Calculations on In5P4As [I-4m2] (+1.5% biaxial strain in the (001) plane) with GFN1-xTB (tight binding) yield a total energy per atom referenced to zero strain of 2.496 meV atom⁻¹ and a half-trace of the in-plane stress tensor (compression negative) of 1.036 GPa.
Calculations on MgSc2O4 [I4/mmm] with GGA-PBE yield an electron effective mass m* of 0.87 m0.
With DFT-LDA, we obtain for GaSc5YN7 [Cm] (remark: doubtful: it includes the strain energy of another functional's geometry) a heat of formation of -2.02 eV per atom.
With GGA-PBEsol, we obtain for Ti2CuRu [P4/mmm] an orientationally averaged ρλ figure of merit of 8.761 10⁻¹⁶ Ω m², a (ρλ)_ab of 9.292 10⁻¹⁶ Ω m², a product of resistivity and electron mean free path along the c direction of 7.863 10⁻¹⁶ Ω m², a Poisson's ratio (Hill) of 0.338, a polycrystalline P-wave velocity of 5.915 km/s and a transverse wave speed c_T in a polycrystalline solid of 2.928 km/s.
With GGA-PBEsol, we obtain for SrAgSF [P4/nmm] a heat of formation of -2.07 eV per atom.
Calculations on Ca3MgO4 [P4/mmm] with r²SCAN yield an average volume per atom of 12.8 Å³/atom.
Calculations on Pb2RbCsF6 [P4/mmm] with GGA-PBE yield an electron effective mass m* of 0.49 m0.
With PBE+D3(BJ), we obtain for In2NP [P-4m2] (on the lattice of In2NAs) a lowest zone-centre optic mode frequency (negative when imaginary) of 83.58 cm^-1.
With GGA-PBEsol, we obtain for AgLiNa6S4 [C2/m] a heat of formation of -0.97 eV per atom.
With PET-OMat-S (machine-learned potential), we obtain for TiWHf2O8 [Cmmm] (remark: without LO-TO splitting) a top zone-centre optical mode of 779 cm^-1.
With r2SCAN+D3(BJ), we obtain for Al2YLaO6 [I-42m] (+3% biaxial strain in the (100) plane) an electron effective mass m* of 0.65 m0.
Calculations on NbTaP2 [Pmm2] with SCAN yield an average volume per atom of 15.7 Å³/atom.